Computed values

cubic Laves phase YIr2 by r2SCAN → elastic constant (C11) 309 GPa, elastic constant (C12) 166 GPa, elastic constant (C44) 108 GPa
orthorhombic TbCrO3 by r2SCAN+U → elastic constant (C11) 333 GPa, elastic constant (C12) 133 GPa, elastic constant (C13) 171 GPa, elastic constant (C22) 360 GPa, elastic constant (C23) 126 GPa, elastic constant (C33) 323 GPa